formula, symmetry, functional, result
Mo3S5Te, P3m1, rVV10, c33 51.82 GPa; c44 8.56 GPa; Hill-averaged Poisson ratio 0.273
KMgPCl6, P312, DFT (PBEsol), c33 18.06 GPa; c44 7.32 GPa; Hill-averaged Poisson ratio 0.306; longitudinal sound speed in the polycrystalline material 3.736 km s⁻¹; S-wave velocity of the polycrystalline material 1.976 km s⁻¹; elastic-constant Debye temperature TD 219.6 K